Simulation summary

1. Cd4TeSe2S (Cm, no. 8): HSE06 hybrid DFT calculated E_g 1.44 eV
2. RuNi (11-20) (P3m1, no. 156), 5.3 Å film: DFT (PBEsol) calculated E_g 0.00 eV